Calculated properties

Crystal, Space group, Method, Mean LO phonon frequency ωLO [meV]
AgGa2AsSe2, I-4m2, r²SCAN+rVV10 and r²SCAN, 26
GeAs2, Pbam, r²SCAN+rVV10 and r²SCAN, 25
Cd4Se3S, Pmn21, r²SCAN+rVV10 and r²SCAN, 28
Ba3YSb3, C2/c, r²SCAN+rVV10 and r²SCAN, 17
ZrP2S7, Fddd, r²SCAN+rVV10 and r²SCAN, 40
CsSmCdTe3, Cmcm, r²SCAN+rVV10 and r²SCAN, 16
Ba2ZnSbN, P21/m, r²SCAN+rVV10 and r²SCAN, 28
rocksalt ZnO, -, r2SCAN, 67